Compound, Symmetry, System, Theory, Remark, Result
LuBiO4, "P2/c, monoclinic", holes, HSE06+SOC, -, 900 K Seebeck coefficient when doped to 1e+18 carriers per cubic centimeter 864 μV K⁻¹; 900 K Seebeck coefficient when doped to 1e+19 carriers per cubic centimeter 665 μV K⁻¹; 900 K Seebeck coefficient when doped to 1e+20 carriers per cubic centimeter 468 μV K⁻¹; 900 K Seebeck coefficient when doped to 1e+21 carriers per cubic centimeter 276 μV K⁻¹
SrB2C2, I4/mcm, holes, HSE06+SOC, -, 900 K Seebeck coefficient when doped to 1e+18 carriers per cubic centimeter 344 μV K⁻¹; 900 K Seebeck coefficient when doped to 1e+19 carriers per cubic centimeter 513 μV K⁻¹; 900 K Seebeck coefficient when doped to 1e+20 carriers per cubic centimeter 328 μV K⁻¹; 900 K Seebeck coefficient when doped to 1e+21 carriers per cubic centimeter 156 μV K⁻¹
LiLaGe2, "Pnma, orthorhombic", holes, r²SCAN+SOC, "The undoped crystal's own electrons and holes change the coefficient by 10 μV/K or more up to 10²¹ per cm³ at 300 K, up to 10²¹ at 600 K and up to 10²¹ at 900 K, and the second set's often at heavier doping and lower temperature too. Those values, of which some even have their sign reversed, hang on the overlap, and on giving electrons and holes the same relaxation time. r2SCAN can close a real gap. HSE06 gives these bands no gap", 900 K Seebeck coefficient when doped to 1e+18 carriers per cubic centimeter -6 μV K⁻¹; 900 K Seebeck coefficient when doped to 1e+19 carriers per cubic centimeter -6 μV K⁻¹; 900 K Seebeck coefficient when doped to 1e+21 carriers per cubic centimeter -5 μV K⁻¹
Bi2GeS4, "R-3m, rhombohedral", CB electrons, r²SCAN+SOC, "The undoped crystal's own electrons and holes change the coefficient by 10 μV/K or more up to 10¹⁸ per cm³ at 600 K and up to 10¹⁹ at 900 K, and the second set's often at heavier doping and lower temperature too. Those values hang on the gap, and on giving electrons and holes the same relaxation time. r2SCAN usually makes a gap too narrow. HSE06 gives these bands a gap of 0.73 eV", 900 K Seebeck coefficient when doped to 1e+18 carriers per cubic centimeter -18 μV K⁻¹
MgAgAs-type TiPtGe, -, CB electrons, HSE06+SOC, -, 900 K Seebeck coefficient when doped to 1e+18 carriers per cubic centimeter -825 μV K⁻¹; 900 K Seebeck coefficient when doped to 1e+19 carriers per cubic centimeter -631 μV K⁻¹; 900 K Seebeck coefficient when doped to 1e+20 carriers per cubic centimeter -433 μV K⁻¹; 900 K Seebeck coefficient when doped to 1e+21 carriers per cubic centimeter -240 μV K⁻¹
SrMg5Sb4, "P-3m1, trigonal", holes, HSE06+SOC, -, 900 K Seebeck coefficient when doped to 1e+18 carriers per cubic centimeter 99 μV K⁻¹
Mo2Se3S, P-6m2, holes, r²SCAN+SOC, "The undoped crystal's own electrons and holes change the coefficient by 10 μV/K or more up to 10¹⁹ per cm³ at 600 K and up to 10¹⁹ at 900 K, and the second set's often at heavier doping and lower temperature too. Those values, of which some even have their sign reversed, hang on the gap, and on giving electrons and holes the same relaxation time. r2SCAN usually makes a gap too narrow", 900 K Seebeck coefficient when doped to 1e+18 carriers per cubic centimeter -24 μV K⁻¹
BiInS2, "C2/c, monoclinic", holes, HSE06+SOC, -, 900 K Seebeck coefficient when doped to 1e+18 carriers per cubic centimeter -4 μV K⁻¹; 900 K Seebeck coefficient when doped to 1e+19 carriers per cubic centimeter -4 μV K⁻¹; 900 K Seebeck coefficient when doped to 1e+20 carriers per cubic centimeter -4 μV K⁻¹; 900 K Seebeck coefficient when doped to 1e+21 carriers per cubic centimeter -9 μV K⁻¹
AgCuIn2Se4, "I-42m, tetragonal", holes, HSE06+SOC, -, 900 K Seebeck coefficient when doped to 1e+18 carriers per cubic centimeter 18 μV K⁻¹; 900 K Seebeck coefficient when doped to 1e+19 carriers per cubic centimeter 462 μV K⁻¹; 900 K Seebeck coefficient when doped to 1e+20 carriers per cubic centimeter 295 μV K⁻¹; 900 K Seebeck coefficient when doped to 1e+21 carriers per cubic centimeter 139 μV K⁻¹
HfGeTe, "P4/nmm, tetragonal", holes, HSE06+SOC, -, 900 K Seebeck coefficient when doped to 1e+18 carriers per cubic centimeter -1 μV K⁻¹; 900 K Seebeck coefficient when doped to 1e+19 carriers per cubic centimeter -1 μV K⁻¹; 900 K Seebeck coefficient when doped to 1e+20 carriers per cubic centimeter -1 μV K⁻¹
Ba2Si, Pnma, holes, r²SCAN+SOC, "The undoped crystal's own electrons and holes change the coefficient by 10 μV/K or more up to 10¹⁸ per cm³ at 300 K, up to 10¹⁹ at 600 K and up to 10²⁰ at 900 K, and the second set's often at heavier doping and lower temperature too. Those values, of which some even have their sign reversed, hang on the gap, and on giving electrons and holes the same relaxation time. r2SCAN usually makes a gap too narrow. HSE06 gives these bands a gap of 0.32 eV", 900 K Seebeck coefficient when doped to 1e+18 carriers per cubic centimeter -27 μV K⁻¹; 900 K Seebeck coefficient when doped to 1e+19 carriers per cubic centimeter 15 μV K⁻¹
Bi4Se5S, C2/m, holes, HSE06+SOC, -, 900 K Seebeck coefficient when doped to 1e+20 carriers per cubic centimeter -2 μV K⁻¹